- NaNiF3 (space group No. 63), neutral fluorine vacancy defect (site 2 of 2), simulation box of 30 atoms: PBEsol+U (remark: not the ground state) total spin magnetic moment of the cell 11 μ_B, largest local spin magnetic moment μ_spin 1.829 μ_B
- Co4PdSe8 (space group No. 119), iron substitutional on cobalt, site fraction 1/8: HSE06 hybrid DFT total spin magnetic moment of the cell 2.964 μ_B, largest local spin magnetic moment μ_spin 2.908 μ_B
- Te4O9 (space group No. 148), hafnium substitutional on tellurium (6-fold site), site fraction 1/16: rVV10 total spin magnetic moment of the cell 2 μ_B, largest local spin magnetic moment μ_spin 0.129 μ_B
- LiLa2FeO6 (space group No. 148), hafnium substitutional on lanthanum, site fraction 1/8: DFT (PBEsol) (remark: not the ground state) total spin magnetic moment of the cell 11 μ_B, largest local spin magnetic moment μ_spin 2.084 μ_B